Mg₂Rh₅GaSi₂ in P4/mbm, tetragonal / DFT (r2SCAN) / interband ε2 (3 eV): 11 / interband ε2 (5 eV): 7.3